Calculated properties

- homogeneous gas-phase step Sc(N(CH$_{3}$)$_{2}$)3 + CH$_{3}$ ⟶ CH$_{4}$ + Sc(CH$_{3}$NCH$_{2}$)(N(CH$_{3}$)$_{2}$)2: PBE0-D3(BJ)//ωB97X-D3(BJ) (remark: the same calculation in ωB97M-V missed its lab check on transition metals' reaction enthalpies) heat of reaction ΔH at 298 K -97.9 kJ mol⁻¹
- amorphous In-Ga oxide (In:Ga = 1:2), O atom (bonded to 3 Ga at 1.86 to 2.06 Å), defect-free, quenched sample 7: LAK on r2SCAN geometries (remark: such values missed their lab check; a learned potential made the glass; the sign means little, as η is near 1) ¹⁷O NMR quadrupolar coupling parameter C_Q 4.20 MHz
- diamond(100)-(2×1), with one H on each dimer atom, after adsorbing 7.9 O per nm², reaction H2O(g) → O(surface) + H2(g), periodic surface cell, 1.01 nm² in area: HSE06//r2SCAN+rVV10 (remark: r2SCAN+rVV10 missed its lab check on metals) average ΔE of reaction over the coverage range from zero to the present coverage 0.84 eV
- isolated Ca atom on defective free-standing ML 1T-PtSe$_{2}$ (one V_Se, upper Se sublayer): rev-vdW-DF2 on r2SCAN+rVV10 geometries (remark: the same calculation in r2SCAN+rVV10 missed its lab check) E$_{bind}$ at the most favourable binding site, free-atom reference, positive when bound 3.83 eV, E$_{TS}$ − E$_{free}$ atom for penetration through the sheet -1.95 eV, lowest-energy-site energy with respect to an adatom on the pristine monolayer -1.40 eV, relative energy of the pass-through transition state (zero: adatom on pristine sheet) 0.48 eV